DFT results

W substituting for Al at the Σ5 (310)[001] symmetric tilt grain boundary in IrAl with the CsCl structure, lowest-energy site, one solute atom per 0.85 nm² by r²SCAN → nearest Ir neighbour distance from the W solute 2.69 Å, nearest Al neighbour distance from the W solute 2.79 Å, μ_Hirshfeld(W solute) 0.00 μB, Voronoi volume of the W solute 16.0 Å3